{"formula": "NiBe₃Al₂", "sg": "Cmcm, #63", "xc": "r²SCAN", "shear modulus [GPa]": 110, "Young's modulus [GPa]": 264}
{"formula": "Tl2PbSb2Te5", "sg": "R3m", "xc": "r²SCAN+rVV10", "shear modulus [GPa]": 19, "Young's modulus [GPa]": 48}
{"formula": "KLi2Be3P3", "sg": "P-31m", "xc": "r²SCAN+rVV10", "shear modulus [GPa]": 40.3, "Young's modulus [GPa]": 97.1}
{"formula": "KLuSe₂", "sg": "Fd3̄m, #227", "xc": "r²SCAN", "shear modulus [GPa]": 31, "Young's modulus [GPa]": 77}